HSE run on CsInTe2 (C2/c) finished: computed lowest direct bandgap = 2.25 eV
HSE06+D3 run on thortveitite-type Mn2P2O7 (C2/m) (remark: D3 may have made this false) finished: computed lowest direct bandgap = 5.41 eV
PBE+U run on MoI2 (Cmce) (remark: it relaxed far from the starting structure) finished: enthalpy of formation = -0.12 eV per atom; vs expt.: formation enthalpy = -105 kJ/mol
GGA-PBE run on monoclinic Na2In2GeSe6 (Cc, #9) finished: a-axis lattice constant = 12.856 angstrom, b-axis length = 8.407 angstrom, lattice constant c = 13.097 angstrom, unit-cell angle β = 108.52 deg